DFT results

Calculations on a full inhibitor layer of imidazole (bound by imidazole → C3H3N2* + ½ H2) on bare TiN(100) surface (lateral cell area 1.78 nm², 3.9 molecules per square nanometre) with r2SCAN+rVV10 yield a work function of 5.37 eV. With r2SCAN+rVV10, we obtain for an epitaxial Co film lattice-matched in plane to bare Ta-terminated θ-TaN(0001) (2 ML thick) (remark: the slab's magnetism may be an artefact) a work function of 4.12 eV, a shortest distance from the first layer to substrate Ta of 2.66 Å, a Bader charge per atom of the first layer of -0.33 e, a magnitude of the top layer's Hirshfeld spin moment per atom of 2.07 μB and a top layer's d-band centre relative to the Fermi level of -1.73 eV. Calculations on a free-standing (001) nanofilm (thickness 1.17 nm) of MoSi₂ (molybdenum disilicide) [I4/mmm, tetragonal] (9 atomic layers, Si termination top and bottom, bulk-truncated d_12(Si–Mo) = 1.29 Å, ordered Cl adatoms (9.7 nm⁻²) on the top face only) with RPBE on rescaled r2SCAN geometries (remark: this method missed its lab check on elements' work functions) yield a work function (mean of the top and bottom faces) of 4.80 eV. Calculations on initially bare CoSi2(111), ending in a Si-Co-Si trilayer, after adsorbing 24.6 H per nm² (1.10 nm² slab cell) with rev-vdW-DF2//r2SCAN+rVV10 (remark: a rebuilt layer, which a real surface needn't reach) yield a work function of 4.73 eV and a change in work function from the unmodified surface of -0.57 eV. With r2SCAN+rVV10, we obtain for N adsorbed on clean Mo(100), coverage 7.6 nm⁻² (0.79 nm² slab cell) (remark: r2SCAN+rVV10's magnetism here may be an artefact; this method missed its lab check on level shifts) a work function of 3.58 eV and a change in work function from the unmodified surface of -0.57 eV. Calculations on adsorbed CHC on the (101̄1) surface of ruthenium (slab cell with a surface area of 0.93 nm²) with rev-vdW-DF2 yield a work function (1.1 per nm²) of 4.97 eV, a mean Bader charge per adsorbate (1.1 per nm²) of -0.78 e, a work function (2.2 per nm²) of 4.79 eV, a mean Bader charge per adsorbate (2.2 per nm²) of -0.74 e, a work function (3.2 per nm²) of 4.58 eV and a mean Bader charge per adsorbate (3.2 per nm²) of -0.75 e. Calculations on IrSi(011) (Si termination, axes b < a < c) with an OH adlayer (slab cell with a surface area of 1.57 nm²) with rev-vdW-DF2 (remark: the surface itself rearranges; at best metastable in rev-vdW-DF2; lies above a mixture of thinner and denser layers in rev-vdW-DF2; may be far too high, as forms that rebuild the surface were set aside) yield a work function (7.6 per nm²) of 5.19 eV and a mean Bader charge per adsorbate (7.6 per nm²) of -0.77 e. Calculations on pseudomorphic Nb on bare TaC(100) (1 monolayer) with r2SCAN+rVV10 yield a work function of 4.09 eV, a shortest distance from the first layer to substrate C of 2.07 Å, a Bader charge per atom of the first layer of 0.38 e, a magnitude of the top layer's Hirshfeld spin moment per atom of 0.00 μB and a top layer's d-band centre relative to the Fermi level of 0.68 eV. Calculations on lone iridium atom on a free-standing one-layer 1T-TiS₂ membrane with one missing S atom in the top face (at its adsorption site for approach from above, sheet supercell of 47 atoms) with r2SCAN+rVV10 yield a work function (on the atom's side) of 5.58 eV. With RPBE//r2SCAN+rVV10, we obtain for H adsorbed on clean Cu(100), coverage 7.9 nm⁻² (1.01 nm² slab cell) (remark: a rebuilt layer, which a real surface needn't reach; r2SCAN+rVV10 missed its lab check on level shifts) a work function of 4.48 eV and a change in work function from the unmodified surface of 0.14 eV. Calculations on an unsupported Ø 1.29 nm nanowire with [100] axial orientation, made of NiAl (nickel monoaluminide) [Pm3̄m, cubic] (wire stoichiometry Al₁₆Ni₁₆, 32 atoms in the 1D unit cell) with PBEsol on rescaled r2SCAN geometries (remark: this method missed its lab check on elements' work functions) yield a work function of 4.44 eV. With RPBE on rescaled r2SCAN geometries, we obtain for a free-standing 0.46 nm diameter [100] nanowire of Ta [Im-3m] (3 atoms per repeat) (remark: this method missed its lab check on elements' work functions) a work function of 3.53 eV. With RPBE on rescaled r2SCAN geometries, we obtain for a free-standing (010) nanofilm (thickness 0.18 nm) of PtSi (platinum silicide) [Pnma, orthorhombic] (1-atom-thick layer) (remark: this method missed its lab check on elements' work functions; as cut, the layer is separate chains rather than a bonded sheet; partly reconstructed from the ideal cut; counted from a Fermi level inside its gap) a work function of 4.77 eV. Calculations on an overlayer of PF₃ on Si-terminated Mo₃Si(110) (slab cell with a surface area of 1.35 nm²) with rev-vdW-DF2 yield a work function (3.0 per nm²) of 5.30 eV, a mean Bader charge per adsorbate (3.0 per nm²) of -0.17 e, a work function (3.7 per nm²) of 5.36 eV, a mean Bader charge per adsorbate (3.7 per nm²) of -0.16 e, a work function (4.4 per nm²) of 5.39 eV and a mean Bader charge per adsorbate (4.4 per nm²) of -0.16 e. Calculations on a free-standing 0.96 nm thick (100) film of Ir [Fm-3m] (5 atomic layers) with RPBE on rescaled r2SCAN geometries (remark: this method missed its lab check on elements' work functions) yield a work function of 5.41 eV. With rev-vdW-DF2, we obtain for adsorbed C₂H₅ on the (111) surface of nickel (slab cell with a surface area of 0.85 nm²) a work function (8.3 per nm²) of 3.74 eV and a mean Bader charge per adsorbate (8.3 per nm²) of -0.26 e.